DFT results

At the HSE level, the (110) surface of tetragonal Bi$_{2}$Pt$_{4}$Ti$_{3}$Sb$_{2}$ in I-42m (Pt-terminated, with Ti$_{2}$Bi$_{2}$ beneath, from the bulk band edges) shows an ionization energy of 4.43 eV.
At the HSE level, the (010) surface of orthorhombic CuBaO$_{2}$ in Cmcm (O-terminated, with Ba beneath, from the bulk band edges) shows an ionization energy of 3.73 eV.
According to HSE, the (131) surface of orthorhombic Pt$_{2}$PdCaO$_{6}$ in Cmmm (O-terminated, with PdPt beneath, from the bulk band edges) has an ionization energy of 5.28 eV.
At the HSE level, the (31-2) surface of monoclinic Sr$_{5}$SeS$_{4}$ in C2/m (Sr$_{5}$SeS$_{4}$-terminated, with Sr$_{5}$SeS$_{4}$ beneath, from the bulk band edges) shows an ionization energy of 5.10 eV.
At the r²SCAN level, the (0001) surface of rhombohedral CaAg$_{2}$C$_{2}$O$_{6}$ in R-3 (Ag-terminated, with CO$_{3}$ beneath, from the bulk band edges) shows an ionization energy of 5.83 eV.
According to HSE, the (11-1) surface of Sr2InTaO6 in C2/m (ending in O over InTaO2, from the bulk band edges) has an ionization energy of 6.85 eV.
At the r²SCAN level, the (01-12) surface of ZnPtF6 in R-3 (ending in half a plane of F over 2 F and ZnPt, from the bulk band edges) shows an ionization energy of 9.12 eV.
According to HSE, the (021) surface of monoclinic GaP$_{2}$O$_{6}$F in C2/c (O-terminated, with PO$_{2}$F beneath, from the bulk band edges) has an ionization energy of 10.71 eV.
At the r2SCAN+rVV10 level, the (130) surface of orthorhombic Ba$_{3}$Sb$_{4}$ in Fdd2 (Sb-terminated, with Sb and 3 Ba beneath, from the bulk band edges) shows an ionization energy of 3.87 eV.
At the HSE level, the (001) surface of triclinic Rb$_{4}$B$_{9}$S$_{9}$ in P-1 (Rb-terminated, with S beneath, from the bulk band edges) shows an ionization energy of 4.73 eV.
At the r2SCAN+rVV10 level, the (01-1) surface of triclinic C$_{12}$H$_{12}$Br$_{2}$N$_{2}$Zn in P-1 (Br-terminated, with H, H (out of 3 H), a half layer of C, C, ZnH (out of ZnCH$_{2}$), N, H, CBr, CH$_{2}$ (out of CH$_{3}$) and 2 C beneath, from the bulk band edges) shows an ionization energy of 6.91 eV.
At the r²SCAN level, the (001) surface of LaP5 in P21/m (ending in La over 2 P, from the bulk band edges) shows an ionization energy of 3.51 eV.
According to HSE, the (010) surface of triclinic Ti$_{2}$CrO$_{5}$ in P-1 (Cr$_{2}$O$_{2}$-terminated, with O beneath, from the bulk band edges) has an ionization energy of 4.43 eV.
According to r²SCAN, the (001) surface of monoclinic MgBa$_{2}$Si$_{2}$O$_{7}$ (O-terminated, with Ba and SiO beneath, from the bulk band edges) has an ionization energy of 6.33 eV.
According to r2SCAN+U, the (100) surface of orthorhombic FeMgF$_{4}$ in Cmmm (F-terminated, with MgFeF$_{2}$ beneath, from the bulk band edges) has an ionization energy of 5.69 eV.
According to r2SCAN+rVV10, the (010) surface of orthorhombic Cd$_{2}$MgSe$_{3}$ in Imm2 (CdSe-terminated, with MgSe beneath, from the bulk band edges) has an ionization energy of 6.36 eV.